Calculated properties

Within GGA-PBEsol, Ba₃ZrTi₂O₉ in No. 38 ((001) biaxial strain, ε = +1%) (remark: doubtful) is found to have a directionally averaged hole effective mass (harmonic mean) of 1.378 m₀.